Computed values

We ran HSE06 on Be2MgTe3 (space group Cmc2_1) (temperature: 300) and found that its largest principal value of the lattice thermal conductivity tensor at 300 K (HSE06, phonon BTE) is 19.06 W/(m K), its HSE06-BTE average κ_lat at 300 K with no isotope scattering is 20.85 W/(m K), its four-phonon scattering fraction for heat-carrying phonons at 300 K (BTE, HSE06) is 11.7 %, its κ-weighted median phonon MFP (HSE06, BTE, 300 K) is 127.3 nm, its lattice thermal conductivity along the a axis at 300 K from the Boltzmann transport equation with HSE06 is 15.97 W/(m K) and its κ_L along b at 300 K (BTE, HSE06) is 17.38 W/(m K).